Simulation summary

We ran MACE-MPA-0 (machine-learned potential) on AlTi2RhCu2 [I4/mmm] and found that its bulk elastic modulus is 142 GPa.

When AlV2N [R-3m] is calculated with GGA-PBEsol, the bulk elastic modulus is 183 GPa.